| crystal | system | theory | Si–O distance for the bond formed in the reaction, in the product [Å] | H–O distance for the bond formed in the reaction, in the product [Å] |
|---|---|---|---|---|
| low-cristobalite SiO<sub>2</sub>(101) with 4.9 single silanol groups per square nanometre | reaction O-SiH2(NHtBu)* + H2O → O-SiH2(OH)* + tBuNH2 (co-reactant's ligand exchange; following O-H* + SiH2(NHtBu)2 → O-SiH2(NHtBu)* + tBuNH2; the grafted Si is bonded to one O of the surface), lateral cell area of 1.63 nm² | r2SCAN+rVV10 | 1.65 | 0.98 |